Simulation summary

crystal, space group, method, remark, formation energy [eV per atom]
Pb5S2Se2Te, No. 12, OFR2, doubtful: it includes the strain energy of another functional's geometry, -0.60